First-principles data

With HSE06 hybrid DFT, we obtain for CN2Nb2W2 in #5 (C2 order) (remark: doubtful: it includes the strain energy of another functional's geometry) an energy relative to the ordered Imm2 structure of -13.03 meV per atom.